Simulation summary

* monoclinic GeSi2N4 (space group Pm, no. 6): HSE06 theoretical largest energy gap near the Fermi level 5.070 eV, theoretical energy gap between occupied and unoccupied states 5.070 eV
* HfZrO4 (space group Pc), (010) surface, 5.0 Å film: HSE06@PBE theoretical band-gap energy 5.23 eV